compound; system; theory; remark; result
boron-doped R3m InGaZnO4 with a dopant concentration of 3.1×10²¹ cm⁻³ (25% of the indium sites); crystal with Ga and Zn in separate layers, periodic array of neutral dopants, at the undoped r2SCAN lattice, site symmetry m; DFT (r2SCAN); "not checked against measurements; the host is distorted throughout the cell"; "mean B nearest-neighbour bond length 2.313 Å; shortest nearest-neighbour bond length at the boron atom 1.388 Å; maximum nearest-neighbor (NN) distance d_max of B 3.549 Å; displacement of the B atom from its ideal lattice site 1.140 Å; avg. NN bond length of the replaced host atom (undoped) 2.188 Å; mean lattice strain Δa/a on cell relaxation -0.081 %"
3C-SiC (F-43m) with B on 0.926% of the C sites (4.5×10²⁰ cm⁻³); periodic array of neutral dopants, at the undoped r2SCAN lattice, site symmetry -43m; DFT (r2SCAN); not checked against measurements; "mean B nearest-neighbour bond length 1.930 Å; displacement of the B atom from its ideal lattice site 0.00 Å; total magnetic moment per dopant 0.57 μ_B; avg. NN bond length of the replaced host atom (undoped) 1.887 Å"
B-doped Si3Ge (P-4m2, 0.694% of Si sites substituted, 2.5×10²⁰ cm⁻³); ordered alloy, periodic array of neutral dopants, site beside 4 Si, at the undoped r2SCAN lattice, site symmetry -42m; DFT (r2SCAN); "not checked against measurements; another form is close in energy, and other methods may prefer it"; "mean B nearest-neighbour bond length 2.090 Å; displacement of the B atom from its ideal lattice site 0.00 Å; avg. NN bond length of the replaced host atom (undoped) 2.362 Å; mean lattice strain Δa/a on cell relaxation -0.155 %; relative c-axis expansion expected on cell optimization -0.118 %; lattice strain perpendicular to the c axis upon cell relaxation -0.173 %"
P63mc 4H-SiC with 2.78% B occupancy of the C sublattice (1.3×10²¹ cm⁻³); periodic array of neutral dopants, site beside 4 Si (quasi-cubic), at the undoped r2SCAN lattice, site symmetry 3m; DFT (r2SCAN); "not checked against measurements; another form is close in energy, and other methods may prefer it"; "mean B nearest-neighbour bond length 1.933 Å; shortest nearest-neighbour bond length at the boron atom 1.916 Å; maximum nearest-neighbor (NN) distance d_max of B 1.939 Å; displacement of the B atom from its ideal lattice site 0.02 Å; total magnetic moment per dopant 0.67 μ_B; avg. NN bond length of the replaced host atom (undoped) 1.887 Å"